Calculated properties

According to RPBE ΔSCF on r²SCAN+rVV10 geometries, a surface Mo atom (bonded to 10 Mo, and to 2 C of the adsorbate; level with the adsorbate-free surface's top heavy atom) beside intact adsorbed hexafluorobutadiene on clean (110) surface of molybdenum (areal coverage of 0.89 per square nanometer) (remark: its lab check passed, but had no case like this; at best metastable, as a reacted form is lower) has a Mo 3d5/2 binding energy (referenced to the Fermi level, calibrated to one measured line) of 227.57 eV and an E_B(Mo 3d5/2) − E_B(substrate Mo 3d5/2) of -0.33 eV.
According to DD-PBE0 on HSE06 geometries, the Ga–Ga complex (Ga_Si–Ga_Si) in diamond cubic elemental silicon [Fd-3m, No. 227] (charge -1, spin 1/2, about D3d symmetry, nucleus: Si with 3 Si at 2.34 to 2.36 Å and 1 Ga at 2.38 Å, 2.38 Å from the atom with the most spin, mean of 6 alike) (remark: the isotropic part lacks core polarization) has an isotropic hyperfine interaction with the ²⁹Si nucleus of -4.79 MHz and a ²⁹Si anisotropic HFCC A_aniso (A∥ = A_iso + 2A_aniso) of -2.88 MHz.
According to r²SCAN+rVV10//rev-vdW-DF2, an adlayer of atomic N on Al-terminated D023-ZrAl3(110) (1.47 nm² cell) (remark: not checked against measurements) has an average formation energy per adsorbate at a coverage of 0.7 nm⁻², relative to gas-phase N2 of -1.50 eV and an average formation energy per adsorbate at a coverage of 2.0 nm⁻², relative to gas-phase N2 of -1.41 eV.
At the rev-vdW-DF2 level, a 5-layer stack of WSe2 in AbA CaC AbA BaB AbA stacking (sites lettered from the bottom, anions in capitals) (remark: not checked against measurements) shows a change in average atomic-site electrostatic potential from layer 1 to layer 2 (numbered from the bottom up) of 60.7 mV, a change in average atomic-site electrostatic potential from layer 2 to layer 3 (numbered from the bottom up) of -51.1 mV, a change in average atomic-site electrostatic potential from layer 3 to layer 4 (numbered from the bottom up) of -1.1 mV and a change in average atomic-site electrostatic potential from layer 4 to layer 5 (numbered from the bottom up) of -9.7 mV.
At the r²SCAN+rVV10 level, H2 adsorbed on amorphous Si3N4 substrate (NH2 density 4.3/nm², NH density 4.3/nm²) after HF-eliminating chemisorption of the MoOF4 precursor on N-H* to give N-MoOF3* (1.16 nm² supercell) (remark: one patch of a glass that a learned potential made; the slab has a lower form) shows a change in the cell's dipole moment on adsorption (positive if its positive end points outward) of 0.00 e Å, a zero-point energy (ZPE) contribution to the adsorption energy of 0.06 eV and a ΔS_ads^harm at 250 °C, 1 bar of -76 J/(mol K).
At the r²SCAN+rVV10 level, Hf0.5Zr0.5O2, tetragonal, S.G. P42/nmc, 6.25% of cation sites occupied by Ge (on a (001) polar-phase template at -1% epitaxial strain, in its own energetically favored orientation, one Hf15Zr15Ge2O64 quasirandom configuration) (remark: this method missed its lab check) shows a mean static dielectric constant at fixed strain of 46.9, a clamped out-of-plane static dielectric constant with the c axis lying in the film plane of 56.1, a smallest principal component of the clamped static dielectric tensor of 17.9, an ε_2^S (static, ε_1^S ≤ ε_2^S ≤ ε_3^S, principal values) of 54.3 and a largest principal low-frequency dielectric constant, clamped (fixed strain) of 68.6.
According to DD-PBE0 on HSE06 geometries, interstitial O next to interstitial O in β-Ga2O3 [C2/m] (charge -1, spin 1/2, about Ci symmetry, nucleus: Ga with 6 O at 1.93 to 2.13 Å, 2.6 Å from the atom with the most spin, mean of 2 alike) (remark: this charge is never the stable one) has a ⁶⁹Ga quadrupole coupling constant of 14.8 MHz and a N↑ − N↓ in the atom's Voronoi cell of -0.002 electrons.
According to r²SCAN+rVV10, the polar Pca2₁ phase of Hf0.5Zr0.5O2 with 6.25 cat.% Sr and compensating vacancies on 3.12% of O sites ((111) film, -2% biaxial strain, one Hf15Zr15Sr2O62 SQS) has a mass density of 8.098 g/cm³ and an effective infrared-active mode frequency of 293 cm-1.